Calculated properties

With r²SCAN+D3(BJ), we obtain for Y2H2SeS3 (space group Pm) a shortest bond length from Se to its first coordination sphere of 2.753 Å and a maximum first-shell bond length around selenium of 2.885 Å.